* Cu2CdSiSe4 [I-42m, #121], Se-site N, on 1 of 16 sublattice sites: DFT-HSE06 theoretical largest gap near E_F 1.461 eV, theoretical energy gap between occupied and unoccupied states 0.000 eV